DFT results

La4Ir2Br in R-3m / r²SCAN+rVV10 / La 5d electron count per atom (filled states) 2.0 / band center ε_5d − EF of occupied La states -2.43 eV / La 4f electron count per atom (filled states) 0.2 / band center ε_4f − EF of occupied La states -2.59 eV / Ir 5d electron count per atom (filled states) 8.0 / band center ε_5d − EF of occupied Ir states -2.95 eV
Li3Si9B36C in R3m / r2SCAN / Si 3p electron count per atom (filled states) 2.6 / band center ε_3p − EF of occupied Si states -2.71 eV / B 2p electron count per atom (filled states) 2.4 / C 2p electron count per atom (filled states) 3.5 / band center ε_2p − EF of occupied C states -3.57 eV
Ni3Au2Ga2 in R-3m / r2SCAN / Ni 3d electron count per atom (filled states) 8.9 / band center ε_3d − EF of occupied Ni states -1.71 eV / Au 5d electron count per atom (filled states) 9.6 / band center ε_5d − EF of occupied Au states -4.74 eV / Ga 4s electron count per atom (filled states) 1.3 / band center ε_4s − EF of occupied Ga states -7.27 eV
La3Pt2Ge3 in Cmcm / r2SCAN / Ge 4s electron count per atom (filled states) 1.4 / band center ε_4s − EF of occupied Ge states -8.48 eV / Ge 4p electron count per atom (filled states) 2.9 / band center ε_4p − EF of occupied Ge states -2.44 eV
CoAuGe2 in R-3m / r2SCAN / Co 3d electron count per atom (filled states) 7.9 / band center ε_3d − EF of occupied Co states -2.21 eV / Au 5d electron count per atom (filled states) 9.6 / band center ε_5d − EF of occupied Au states -4.34 eV / Ge 4s electron count per atom (filled states) 1.6 / band center ε_4s − EF of occupied Ge states -8.51 eV
Y4GeBiTe2 in P2/m / r²SCAN+rVV10 / Y 4d electron count per atom (filled states) 2.0 / Ge 4s electron count per atom (filled states) 1.4 / band center ε_4s − EF of occupied Ge states -8.42 eV / Ge 4p electron count per atom (filled states) 3.3 / band center ε_4p − EF of occupied Ge states -1.99 eV / Bi 6s electron count per atom (filled states) 1.6
Nb4InC2As in P-6m2 / r2SCAN / C 2p electron count per atom (filled states) 3.2 / band center ε_2p − EF of occupied C states -4.69 eV / As 4s electron count per atom (filled states) 1.5 / band center ε_4s − EF of occupied As states -11.99 eV / As 4p electron count per atom (filled states) 3.5 / band center ε_4p − EF of occupied As states -4.09 eV
Y5Mg4Pd in P4/mmm / r2SCAN / Y 4d electron count per atom (filled states) 2.4 / band center ε_4d − EF of occupied Y states -1.28 eV / Pd 4d electron count per atom (filled states) 9.3 / band center ε_4d − EF of occupied Pd states -3.26 eV
Ba2Pd2Cu15 in R-3m / r2SCAN / Ba 5p electron count per atom (filled states) 6.0 / band center ε_5p − EF of occupied Ba states -13.21 eV / Pd 4d electron count per atom (filled states) 9.5 / band center ε_4d − EF of occupied Pd states -2.87 eV / Cu 3d electron count per atom (filled states) 9.8 / band center ε_3d − EF of occupied Cu states -2.90 eV
BiSb2As in R3m / r²SCAN+rVV10 / Sb 5p electron count per atom (filled states) 3.1 / band center ε_5p − EF of occupied Sb states -3.21 eV / As 4s electron count per atom (filled states) 1.8 / band center ε_4s − EF of occupied As states -11.20 eV / As 4p electron count per atom (filled states) 3.3 / band center ε_4p − EF of occupied As states -3.89 eV
Cs2CoO3 in Cmce / r²SCAN+U / Cs 5p electron count per atom (filled states) 5.9 / barycentre of the filled part of the Cs 5p band referenced to the valence band edge Ev -7.34 eV / Co 3d electron count per atom (filled states) 6.8 / barycentre of the filled part of the Co 3d band referenced to the valence band edge Ev -4.70 eV / O 2p electron count per atom (filled states) 5.1 / barycentre of the filled part of the O 2p band referenced to the valence band edge Ev -1.87 eV
CuPdAsO6 in P-31c / r2SCAN / As 4p electron count per atom (filled states) 1.1 / band center ε_4p − EF of occupied As states -6.14 eV / O 2p electron count per atom (filled states) 4.9 / band center ε_2p − EF of occupied O states -3.51 eV
Sr3Cu4Au2 in C2/m / r2SCAN / Cu 3d electron count per atom (filled states) 9.9 / band center ε_3d − EF of occupied Cu states -2.79 eV / Au 5d electron count per atom (filled states) 9.8 / band center ε_5d − EF of occupied Au states -4.97 eV
FeCoRuAl in F-43m / r2SCAN / Fe 3d electron count per atom (filled states) 6.5 / band center ε_3d − EF of occupied Fe states -3.04 eV / Co 3d electron count per atom (filled states) 7.9 / band center ε_3d − EF of occupied Co states -1.92 eV / Ru 4d electron count per atom (filled states) 7.7 / band center ε_4d − EF of occupied Ru states -2.40 eV
CsHgCl2 in I4/mmm / r²SCAN+rVV10 / Cs 5p electron count per atom (filled states) 6.0 / band center ε_5p − EF of occupied Cs states -7.50 eV / Hg 5d electron count per atom (filled states) 10 / band center ε_5d − EF of occupied Hg states -6.26 eV / Cl 3p electron count per atom (filled states) 5.7 / band center ε_3p − EF of occupied Cl states -2.49 eV
V3Cr3Ga2 in R32 / r2SCAN / V 3d electron count per atom (filled states) 3.9 / band center ε_3d − EF of occupied V states -1.79 eV / Cr 3d electron count per atom (filled states) 5.1 / band center ε_3d − EF of occupied Cr states -2.01 eV / Ga 4s electron count per atom (filled states) 1.2 / band center ε_4s − EF of occupied Ga states -7.41 eV